Computed values

1. Ru(0001), with a quarter layer of O in hcp hollows (2×2), surface Ru atom (bonded to 9 Ru, and to Cl of the adsorbate; 1.2 Å below the adsorbate-free surface's top heavy atom; one of 3 alike) beside reacted MoOCl4 (split into Cl3MoO (on O and Ru) and Cl (on Ru)), coverage 0.99 per nm²: RPBE ΔSCF on r2SCAN+rVV10 geometries (remark: its lab check passed, but had no case like this; other products may be lower) Ru 3d5/2 XPS peak position on a Fermi-referenced binding-energy scale calibrated with one measured line 279.71 eV, ruthenium 3d5/2 core-electron binding energy shift (ΔCEBE) from the same level in the substrate -0.28 eV
2. clean RuAl(110) surface, surface Ru atom (bonded to 6 Al and 4 Ru, and to S of the adsorbate; 0.2 Å above the adsorbate-free surface's top heavy atom) beside intact adsorbed thiophene, at a coverage of 1.00/nm²: RPBE ΔSCF on r2SCAN+rVV10 geometries (remark: its lab check passed, but had no case like this; its calibration, in a metal, may not carry over; at best metastable, as a reacted form is lower) Ru 3d5/2 XPS peak position on a Fermi-referenced binding-energy scale calibrated with one measured line 278.92 eV